DFT results

Q: What does DFT (r2SCAN) give for Ta2FeRu5B2 (P4/mbm)?
A: The ⟨q_Bader⟩(Ta) is 1.48 e, the ⟨q_Bader⟩(Fe) is 0.50 e, the ⟨q_Bader⟩(Ru) is -0.57 e and the ⟨q_Bader⟩(B) is -0.29 e.